DFT results

We ran MACE-MPA-0 (machine-learned potential) on ordered Ta0.5Nb0.5Mo7 [Cmmm] and found that its lowest ω_opt(Γ) (< 0 if imaginary) is 104.2 cm^-1.
When Mn2NiGaN [P4/mmm] is calculated with MACE-MPA-0 (machine-learned potential), the lowest ω_opt(Γ) (< 0 if imaginary) is 56.68 cm^-1.
We ran DFT (PBEsol) on AlZn7 [Fm-3m] and found that its lowest ω_opt(Γ) (< 0 if imaginary) is 123.5 cm^-1.
When VNbSc2O8 [I-4m2] is calculated with MACE-MPA-0 (machine-learned potential), the lowest ω_opt(Γ) (< 0 if imaginary) is -101.2 cm^-1.
When In3Al2P5 [C2/m] is calculated with PET-OMat-S (machine-learned potential), the lowest ω_opt(Γ) (< 0 if imaginary) is 51.81 cm^-1.
We ran DFT (PBEsol) on ordered Mg0.4Hg0.6Se [I-4m2] and found that its lowest ω_opt(Γ) (< 0 if imaginary) is 21.52 cm^-1, its strong-absorption edge at α = 10 × 10⁴ cm⁻¹ is 1.800 eV, its R at 589 nm is 31.35 %, its n at 589 nm is 3.291, its extinction coefficient at 589 nm is 0.872 and its n at 193 nm is 2.126.
When C5H4N2Se2 [P21/m] is calculated with rVV10, the lowest ω_opt(Γ) (< 0 if imaginary) is -42.68 cm^-1.
We ran DFT (PBEsol) on rock-salt YN [Fm-3m] (-1.6% biaxial strain in the (110) plane) and found that its lowest ω_opt(Γ) (< 0 if imaginary) is 172.9 cm^-1.
We ran DFT (PBEsol) on CoPt3Hf4 [Pm] and found that its lowest ω_opt(Γ) (< 0 if imaginary) is 63.34 cm^-1.
We ran DFT-LDA on InV2 [Cmcm] and found that its lowest ω_opt(Γ) (< 0 if imaginary) is 76.78 cm^-1.
We ran hybrid DFT (HSE06) on SrAgGe3 [I4mm] and found that its lowest ω_opt(Γ) (< 0 if imaginary) is 70.02 cm^-1.
We ran PET-OMat-S (machine-learned potential) on La6BiSe8 [Fm-3m] and found that its lowest ω_opt(Γ) (< 0 if imaginary) is 19.64 cm^-1.
When Mn2TaP2 [I4/mmm] is calculated with SevenNet-l3i5 (machine-learned potential) (remark: doubtful: it relaxed to a cell whose proportions differ from the given one's by over 8%), the lowest ω_opt(Γ) (< 0 if imaginary) is 35.47 cm^-1.
When AlCr4Mo [F-43m] is calculated with DFT (PBEsol), the lowest ω_opt(Γ) (< 0 if imaginary) is 210.2 cm^-1.
When ZrRhGa [P63/mmc] is calculated with hybrid DFT (HSE06), the lowest ω_opt(Γ) (< 0 if imaginary) is 92.50 cm^-1.
When ordered HgS0.75Se0.25 [P3m1] is calculated with SevenNet-l3i5 (machine-learned potential), the lowest ω_opt(Γ) (< 0 if imaginary) is 19.93 cm^-1.
When HgPbSSe [Cm] is calculated with MACE-MPA-0 (machine-learned potential), the lowest ω_opt(Γ) (< 0 if imaginary) is -53.93 cm^-1.
We ran MACE-MPA-0 (machine-learned potential) on V3TiSi2C6 [P3m1] and found that its lowest ω_opt(Γ) (< 0 if imaginary) is 72.19 cm^-1.
When Ti2HfB4 [Immm] is calculated with DFT (r2SCAN), the lowest ω_opt(Γ) (< 0 if imaginary) is 209.4 cm^-1.
We ran rigid-ion Morse (force field) on zirconium germanate [P21/c] and found that its lowest ω_opt(Γ) (< 0 if imaginary) is 166.1 cm^-1.
We ran SevenNet-0 (machine-learned potential) on Cd2PbSeTe2 [P3m1] and found that its lowest ω_opt(Γ) (< 0 if imaginary) is 18.54 cm^-1.
We ran PET-OMat-S (machine-learned potential) on CuPt8 [I4/mmm] and found that its lowest ω_opt(Γ) (< 0 if imaginary) is 85.65 cm^-1.
We ran PET-OMat-S (machine-learned potential) on Mn4BC [P4/mbm] and found that its lowest ω_opt(Γ) (< 0 if imaginary) is 30.63 cm^-1.
We ran hybrid DFT (HSE06) on Al6Ga2Fe [P-62m] and found that its lowest ω_opt(Γ) (< 0 if imaginary) is 86.46 cm^-1.